Computed values

With PET-OMat-S (machine-learned potential), we obtain for NiCuAl₂ (P6̄m2) a Hill-averaged shear modulus GH of 67.84 GPa, an isotropic Young's modulus in the Voigt–Reuss–Hill (VRH) scheme of 171.9 GPa, a second-order elastic constant C11 of 180.1 GPa, a second-order elastic constant C12 of 84.65 GPa, a second-order elastic constant C13 of 78.76 GPa and a second-order elastic constant C33 of 278.0 GPa.
Calculations on Mg₃ZnO₄ (C2/m) (biaxially strained by -3.6% in the (001) plane, cell otherwise fixed) with DFT-PBEsol yield an electron effective mass of 0.34 m₀.
Calculations on CdZnS₂ (P3m1) with B3LYP yield a calculated direct band gap of 2.736 eV.
With PET-OMAD-S (machine-learned potential), we obtain for InGaP₂ (Cm) (at p = 1 GPa) a V/N of 22 Å³ per atom.
With DFT-PBE, we obtain for TiVP₂ (Imm2) (+0.8% equibiaxial strain in (010)) a V/N of 15 Å³ per atom.
Calculations on GeSi5N8 (Pm) (+1.6% uniaxial strain along [100], other dimensions held) with DFT-PBE (remark: doubtful) yield a ΔE vs. the undeformed cell of 3.032 meV per atom.
Calculations on VFeIrGe (F-43m) with SevenNet-l3i5 (machine-learned potential) (remark: not the ground state) yield a frequency of the lowest Γ-point optical mode (negative values denote imaginary frequencies) of 82.78 cm^-1.
Calculations on AlB₃N₄ (P6̄m2) (at p = 2 GPa) with PBE+D3(BJ) yield a V/N of 10 Å³ per atom.
Calculations on InAlSb₂ (P4̄m2) (-1.5% equibiaxial strain in (001)) with DFT-PBEsol yield an out-of-plane strain normal to (001) of 1.595 %.
Calculations on AlGa3N4 (P3m1) (-0.75% uniaxial strain along [11-20]) with DFT-PBEsol (remark: without LO-TO splitting) yield a maximum zone-center phonon frequency (no LO-TO splitting) of 759 cm^-1.
With DFT-PBEsol, we obtain for InGaAl₄P₆ (C222) (+0.75% [010] uniaxial strain) a cell length a of 5.524 Å, a length of lattice vector b of 16.66 Å, a unit-cell edge length c of 5.524 Å, a mass density of 3.124 g/cm3, an average nearest-neighbor distance ⟨dNN⟩ of 2.381 Å and a shortest In–neighbor distance in the first coordination shell of 2.516 Å.
Calculations on Eu₂Cu₃As₄ (Ibam) with PBE+U yield a largest local spin magnetic moment μ_spin of 6.710 Bohr magnetons.